Computed values

r2SCAN predicts that Y<sub>2</sub>ScSn<sub>2</sub> (P4/mbm) has a calculated band-gap energy of 0.00 eV.
r²SCAN+U+rVV10 gives K2HgMnCl6 (P-1) a mean Bader effective charge Q<sub>B</sub> of K of 0.88 e, a mean Bader effective charge Q<sub>B</sub> of Hg of 0.96 e, a mean Bader effective charge Q<sub>B</sub> of Mn of 1.47 e and a mean Bader effective charge Q<sub>B</sub> of Cl of -0.70 e.
r2SCAN predicts that ScZrAu<sub>2</sub>Zn<sub>2</sub> (P-3m1) has an average volume of scandium atoms by Bader partitioning of 11.2 Å3, an average volume of zirconium atoms by Bader partitioning of 15.0 Å3, an average volume of gold atoms by Bader partitioning of 25.3 Å3 and an average volume of zinc atoms by Bader partitioning of 14.8 Å3.
r2SCAN predicts that Sc4Zn3Sn (R-3m) has an imaginary part of the interband dielectric function at 3 eV of 14 and an imaginary part of the interband dielectric function at 5 eV of 8.2.